Computed values

When Fe$_{2}$Br$_{5}$F (C2/c) is calculated with r²SCAN+U+rVV10, the magnetic moment is 0.00 μB per atom.
We ran PBE on Pd4Ga (I4/m) and found that its magnetic moment is 0.00 μB per atom.
When K$_{11}$LiMn$_{4}$O$_{16}$ (I-42m) is calculated with r²SCAN+U (remark: the magnetic order is undecided), the magnetic moment is 0.00 μB per atom.
We ran r²SCAN+U on Cs$_{2}$FeO(AsO$_{4}$) (C2/m) and found that its magnetic moment is 0.00 μB per atom.
When Ag$_{2}$Mn$_{3}$O$_{8}$ (C2/m) is calculated with r²SCAN+U, the magnetic moment is 0.54 μB per atom.
We ran r²SCAN+D3 on S$_{2}$O$_{3}$F$_{4}$ (P1) and found that its magnetic moment is 0.00 μB per atom.
When YBiTe3 (R3m) is calculated with r²SCAN+rVV10, the magnetic moment is 0.00 μB per atom.
When NaBe$_{13}$ (Fm-3c) is calculated with r2SCAN, the magnetic moment is 0.00 μB per atom.
When Li$_{3}$TlHgSe$_{3}$ (P222$_{1}$) is calculated with r²SCAN+rVV10, the magnetic moment is 0.00 μB per atom.
We ran r2SCAN on FeBeSi (I4mm) and found that its magnetic moment is 0.00 μB per atom.
When Na$_{2}$PbCl$_{4}$ (I4/mmm) is calculated with r2SCAN, the magnetic moment is 0.00 μB per atom.
We ran r²SCAN+U on Na$_{2}$NiIO$_{6}$ (C2) (remark: the magnetic order is undecided) and found that its magnetic moment is 0.10 μB per atom.
When Gd$_{2}$FeOs$_{3}$ (R-3m) is calculated with r2SCAN, the magnetic moment is 1.93 μB per atom.
We ran PBE on L12 ScGa$_{3}$ (Pm-3m) and found that its magnetic moment is 0.00 μB per atom.
When Mg$_{4}$O$_{3}$(OH)$_{2}$ (P-3m1) is calculated with vdW-DF3-opt2, the magnetic moment is 0.00 μB per atom.
We ran HSE06 on Na$_{2}$MnTe$_{2}$ (Ibam) and found that its magnetic moment is 0.00 μB per atom.